## diamond cubic elemental silicon, substitutional chromium dopant, charge -1, spin 3/2, about C3v symmetry, nucleus: Si with 4 Si at 2.33 to 2.36 Å, 4.01 Å from the atom with the most spin, mean of 3 alike
DD-PBE0 on HSE06 geometries results
remark: the isotropic part lacks core polarization
A_iso(²⁹Si): -13.8 MHz
²⁹Si dipolar hyperfine coupling T (A∥ = a_iso + 2T): -1.00 MHz